Computed values

C18H36Cl4N8O6Pt (P-1, No. 2); r2SCAN+rVV10; N 2p PDOS per atom integrated over occupied states 3.3; occupied N 2p band centre relative to the VBM -4.18 eV; H 1s PDOS per atom integrated over occupied states 0.6; occupied H 1s band centre relative to the VBM -4.95 eV; Pt 5d PDOS per atom integrated over occupied states 7.9; occupied Pt 5d band centre relative to the VBM -3.61 eV
La2RuZn2 (C2/m); r²SCAN; plasma frequency 2.64 eV; RMS Fermi velocity 3.08 ×10⁵ m/s; ρλ 23.3 ×10⁻¹⁶ Ω m²; lowest Drude plasma frequency 2.24 eV; ωp,max 3.13 eV; resistivity × MFP along the best axis 17.5 ×10⁻¹⁶ Ω m²
CaUF6 (Fm-3m, No. 225); HSE06; theoretical electronic band gap 3.62 eV
C5H11F3N2 (P-1); r2SCAN+rVV10 shifted to the HSE06 gap; index of refraction at 22° to the a-axis for a wavelength of 589 nm 1.47; n(589 nm) at 42° from c 1.61; n(589 nm) at 48° from c 1.66
Tl2Np2O7 (C2/m, No. 12); r2SCAN+U; Np 5f PDOS per atom integrated over occupied states 3.6; occupied Np 5f band centre relative to the VBM -1.72 eV; O 2p PDOS per atom integrated over occupied states 4.5; occupied O 2p band centre relative to the VBM -2.60 eV
Na4In3AsS8 (R-3m, No. 166); r²SCAN; nearest-neighbour bond length d(As–S) 2.62 angstrom; nearest-neighbour bond length d(In–S) 2.63 angstrom; nearest-neighbour bond length d(Na–S) 2.87 angstrom
CsTlSn2F6 (Amm2, No. 38); r2SCAN+rVV10; splitting of the top two valence bands 0.70 eV
Cs6AlAs3 (P21/m, No. 11); r2SCAN+rVV10; nearest-neighbour bond length d(Al–As) 2.42 angstrom; nearest-neighbour bond length d(Cs–As) 3.61 angstrom; distance between nearest cesium atoms 3.61 angstrom
C6H10N3O11P2Tb (C2/c); r2SCAN+rVV10 shifted to the HSE06 gap; refractive index at 589 nm for light polarized along b 1.61; n(589 nm) at 11° from c 1.64; index of refraction at 29° to the a-axis for a wavelength of 589 nm 1.72
Ag4Ni2F9 (C2/c, No. 15); r2SCAN+U (remark: elastically unstable); elastic tensor component C46 6.7 GPa
TlNbOCl4 (Pbca, No. 61); r2SCAN with spin–orbit coupling; magnitude of the valence-band spin splitting 0.00 meV; valence-band linear Rashba/Dresselhaus spin-splitting coefficient 0.00 eV Å; SOC-induced conduction-band spin splitting 0.00 meV; CB spin-splitting coefficient α 0.00 eV Å
Zr3Ti3SiAs2 (P-62m, No. 189); r²SCAN; mean atoms-in-molecules (AIM) charge on Zr 1.14 e; mean atoms-in-molecules (AIM) charge on Ti 0.97 e; mean atoms-in-molecules (AIM) charge on Si -2.40 e; mean atoms-in-molecules (AIM) charge on As -1.98 e
Cd3NpO6 (R-3, No. 148); r2SCAN shifted to the HSE06 gap; refractive index in the long-wavelength limit 2.09; high-frequency relative permittivity 4.36; refractive index at 589 nm 2.15; optical birefringence (λ → ∞) 0.021; Δn(589 nm) 0.024; Abbe number 23
NiInSe2 (Cc, No. 9); r²SCAN; principal EFG component Vzz at the Ni site 13.7 ×10²¹ V/m²; electric field gradient asymmetry η at the nickel nucleus 0.27; magnitude of the Ni quadrupole coupling constant 53.5 MHz; highest-frequency Ni NQR line 27.1 MHz; principal EFG component Vzz at the In site 1.49 ×10²¹ V/m²; electric field gradient asymmetry η at the indium nucleus 0.92
Li2RaMnV2O8 (P-3, No. 147); r2SCAN+U; highest spin moment in any atom-centred sphere 4.24 Bohr magnetons
Mg16Al12P (R3m, No. 160); r²SCAN; Al 3p PDOS per atom integrated over occupied states 3.0; DOS-weighted average of E − EF over occupied Al 3p states -3.34 eV; P 3p PDOS per atom integrated over occupied states 3.8; DOS-weighted average of E − EF over occupied P 3p states -3.70 eV
MoFe4Ru (F-43m); r²SCAN; electronic density of states at the Fermi level N(EF) 1.11 per eV per atom
Sr3Ag2Al7 (R-3m, No. 166); r²SCAN; theoretical electronic band gap 0.00 eV
Fe3Co3Ni2 (Immm, No. 71); r²SCAN; Re εr at 633 nm wavelength -2.4; dielectric loss factor ε″ at 633 nm wavelength 20
Sc2RuGa (P4/mmm); r²SCAN; magnitude of the Ru quadrupole coupling constant 42.2 MHz; highest-frequency Ru NQR line 12.7 MHz; principal EFG component Vzz at the Ga site 0.34 ×10²¹ V/m²; electric field gradient asymmetry η at the gallium nucleus 0.00; magnitude of the Ga quadrupole coupling constant 1.40 MHz; highest-frequency Ga NQR line 0.701 MHz
Si2As2O7 (P-1, No. 2); r2SCAN+rVV10; O 2p PDOS per atom integrated over occupied states 5.1; occupied O 2p band centre relative to the VBM -3.19 eV
Ca4Ag3Ga (Pmm2, No. 25); r²SCAN; formation energy from the elements -0.34 eV atom⁻¹
RbPtUTe3 (Cmcm, No. 63); r2SCAN+rVV10; formation energy from the elements -0.93 eV atom⁻¹
SrNi3Au2 (P6/mmm, No. 191); r²SCAN; spontaneous magnetization 0.17 T; Fermi-level spin polarization -64 %